{"formula": "MoSi2", "sg": "I4/mmm", "case": "V migration by the vacancy mechanism, on Mo's site, paired with a vacancy of Mo", "xc": "optB86b-vdW on r2SCAN geometries", "remark": "not checked against measurements; an upper bound; activation energies built on it missed their lab check", "migration barrier within the (001) plane [eV]": 5.88, "upper bound on the barrier to 3D long-range migration, Em [eV]": 8.11, "highest transition-state energy among the impurity hops, referenced to the ground-state impurity–vacancy complex [eV]": 5.37}
{"formula": "niobium subnitride", "sg": "P3̄1m", "case": "Gaᵢ migration", "xc": "PBEsol on r2SCAN geometries", "remark": "not checked against measurements", "migration barrier within the (001) plane [eV]": 1.64, "migration energy for three-dimensional diffusion [eV]": 3.19, "transition-state solution energy of Ga, highest saddle, vs. elemental bulk Ga [eV]": 6.11, "energy cost of the true interstitial over the most stable form, where it replaces a host atom on its site [eV]": 0.38, "migration barrier for purely interstitial diffusion, without occupying a host lattice site [eV]": 1.26}
{"formula": "diffusion of the interstitial H along the coincidence interface of Al-terminated θ-CuAl2(001) with Ta-terminated WC-type TaN(0001)", "case": "lattices matched 3:15 by surface cells, in-plane rotation 15°, TaN lattice strained to fit by 0.1% and -3.7%", "xc": "DFT (PBEsol)", "remark": "the same calculation in r2SCAN missed its lab check; an idealized interface", "ΔEm ([010]) [eV]": 0.68, "ΔEm ([1̄00]) [eV]": 0.68, "lowest-direction migration energy relative to bulk [eV]": 0.67, "migration barrier in the easiest direction minus the bulk's, plus the segregation energy [eV]": 0.19}
{"formula": "ZrB2", "sg": "P6/mmm", "case": "Ag migration by the interstitial mechanism", "xc": "optB86b-vdW on r2SCAN geometries", "remark": "not checked against measurements; a lower path may be missing", "migration barrier within the (001) plane [eV]": 3.83, "upper bound on the barrier to 3D long-range migration, Em [eV]": 4.04, "migration barrier for purely interstitial diffusion, without occupying a host lattice site [eV]": 0.15}
{"formula": "diffusion of the interstitial C along the Σ11 (113)[1-10] symmetric tilt grain boundary in fluorite NiSi2", "xc": "RPBE", "remark": "not checked against measurements; some host atoms leave their sites in the lowest form", "ΔEm ([11̄0]) [eV]": 1.44, "ΔEm ([332̄]) [eV]": 1.55, "lowest-direction migration energy relative to bulk [eV]": 0.99, "migration barrier in the easiest direction minus the bulk's, plus the segregation energy [eV]": -0.90}
{"formula": "VN", "sg": "P-6m2", "case": "Ta migration by the interstitial mechanism", "xc": "PBEsol on r2SCAN geometries", "remark": "not checked against measurements; a lower path may be missing", "migration barrier within the (001) plane [eV]": 3.54, "transition-state solution energy of Ta, highest saddle, vs. elemental bulk Ta [eV]": 13.37}
{"formula": "ScAl", "sg": "Pm3̄m", "case": "Li diffusing by the vacancy mechanism, occupying the Sc lattice site, associated with a missing Sc atom", "xc": "RPBE on r2SCAN geometries", "remark": "not checked against measurements; the whole cell distorts, so it may depend on the cell's size; an upper bound; activation energies built on it missed their lab check", "migration energy for three-dimensional diffusion [eV]": 1.52, "highest transition-state energy among the impurity hops, referenced to the ground-state impurity–vacancy complex [eV]": 1.09}
{"formula": "cubic diamond (carbon)", "case": "Ruᵢ migration, path: the lowest for long-range travel, charge 0", "xc": "HSE06 hybrid DFT", "remark": "a change of spin could lower the barrier", "migration energy ΔEm [eV]": 4.34}
{"formula": "RuTi", "sg": "Pm3̄m", "case": "Si diffusing by the vacancy mechanism, occupying the Ru lattice site, associated with a missing Ru atom", "xc": "optB86b-vdW on r2SCAN geometries", "remark": "not checked against measurements; a structure wasn't relaxed in its final electronic state; an upper bound; activation energies built on it missed their lab check", "migration energy for three-dimensional diffusion [eV]": 3.91, "highest transition-state energy among the impurity hops, referenced to the ground-state impurity–vacancy complex [eV]": 2.09}
{"formula": "niobium diboride", "sg": "P6/mmm", "case": "Li diffusing by the vacancy mechanism, occupying the Nb lattice site, associated with a missing Nb atom", "xc": "RPBE on r2SCAN geometries", "remark": "not checked against measurements; activation energies built on it missed their lab check", "migration barrier within the (001) plane [eV]": 5.72, "upper bound on the barrier to 3D long-range migration, Em [eV]": 8.24, "highest transition-state energy among the impurity hops, referenced to the ground-state impurity–vacancy complex [eV]": 1.89}
{"formula": "titanium(IV) carbide", "sg": "Fm3̄m", "case": "Fe diffusing by the vacancy mechanism, occupying the C lattice site, associated with a missing C atom", "xc": "r2SCAN meta-GGA", "remark": "not checked against measurements; a lower path may be missing; activation energies built on it missed their lab check", "migration energy for three-dimensional diffusion [eV]": 2.24, "highest transition-state energy among the impurity hops, referenced to the ground-state impurity–vacancy complex [eV]": 2.24}
{"formula": "diffusion of the pair of substitutional Sn and a vacancy on Si sites in bulk C54 TiSi2", "xc": "RPBE", "remark": "not checked against measurements", "activation barrier for migration [eV]": 0.83}
{"formula": "dipalladium silicide", "sg": "P6̄2m", "case": "Mnᵢ migration", "xc": "optB86b-vdW on r2SCAN geometries", "remark": "not checked against measurements", "migration barrier within the (001) plane [eV]": 2.98, "upper bound on the barrier to 3D long-range migration, Em [eV]": 3.18, "transition-state solution energy of Mn, highest saddle, vs. elemental bulk Mn [eV]": 3.85}
{"formula": "diffusion of the pair of substitutional S and a vacancy on Ir sites along the Σ5 (310)[001] symmetric tilt grain boundary in CsCl-type IrAl", "xc": "DFT (PBEsol)", "remark": "not checked against measurements; a path might leave an antisite behind; a lower path may exist", "ΔEm ([13̄0]) [eV]": 5.10, "lowest-direction migration energy relative to bulk [eV]": -2.00, "migration barrier in the easiest direction minus the bulk's, plus the segregation energy [eV]": -3.29}
{"formula": "Zr", "sg": "P63/mmc", "case": "Pt migration by the vacancy mechanism, on Zr's site, paired with a vacancy of Zr", "xc": "optB86b-vdW on r2SCAN geometries", "remark": "not checked against measurements", "migration barrier within the (001) plane [eV]": 0.94, "upper bound on the barrier to 3D long-range migration, Em [eV]": 0.94, "highest transition-state energy among the impurity hops, referenced to the ground-state impurity–vacancy complex [eV]": 0.96, "solute–vacancy binding energy (positive = attractive) [eV]": 0.17}
{"formula": "Ti₂AlN", "sg": "P6₃/mmc", "case": "Re diffusing by the vacancy mechanism, occupying the Al lattice site, associated with a missing Al atom", "xc": "RPBE on r2SCAN geometries", "remark": "not checked against measurements; activation energies built on it missed their lab check", "migration barrier within the (001) plane [eV]": 1.03, "highest transition-state energy among the impurity hops, referenced to the ground-state impurity–vacancy complex [eV]": 1.03}